DFT results

Formula  Symmetry  System  Method  Result
monoclinic Nb8Co4SnSb3  Cm  -3.6% biaxial strain parallel to (100)  DFT-r2SCAN  N(E) within ~0.4 eV of E_F 0.815 states/eV per atom; E_strain 32.90 meV/atom; half-trace of the in-plane stress tensor (compression negative) -7.163 GPa
rhombohedral GeSi3C3  R3m  -  GFN1-xTB (tight binding)  N(E) within ~0.4 eV of E_F 0.207 states/eV per atom
triclinic InAu2Sb  P-1  -  TM  N(E) within ~0.4 eV of E_F 0.410 states/eV per atom
monoclinic ZrTi6C2N5  Cm  uniaxial ε_[010] = -3%, ε_⊥ = 0  DFT-r2SCAN  N(E) within ~0.4 eV of E_F 0.319 states/eV per atom; E_strain 18.94 meV/atom; applied uniaxial stress (σ > 0 for tension) -21.06 GPa
HfScRu  Pmmm  -  DFT (LDA)  N(E) within ~0.4 eV of E_F 0.838 states/eV per atom
trigonal Mg3HfRh8  P3m1  -  DFT-r2SCAN  N(E) within ~0.4 eV of E_F 0.660 states/eV per atom
rhombohedral PdNi5Te6Se2  R3m  +1% biaxial strain parallel to (0001)  DFT-r2SCAN  N(E) within ~0.4 eV of E_F 0.596 states/eV per atom; E_strain 1.387 meV/atom; half-trace of the in-plane stress tensor (compression negative) 1.160 GPa
tetragonal La2CoIr3B4C2  P42/mcm  -  BEEF-vdW  N(E) within ~0.4 eV of E_F 0.564 states/eV per atom
tetragonal Ti5PbSi2  I4/mcm  -  AM05  N(E) within ~0.4 eV of E_F 1.165 states/eV per atom
trigonal Hf3ZrSe7Te  P3m1  -  TM  N(E) within ~0.4 eV of E_F 0.178 states/eV per atom
trigonal Hf3Ta2WN6  P3m1  -  AM05  N(E) within ~0.4 eV of E_F 0.323 states/eV per atom
hexagonal Zr3NiLiCuAl3  P-62c  at 6 GPa  DFT-r2SCAN  N(E) within ~0.4 eV of E_F 0.555 states/eV per atom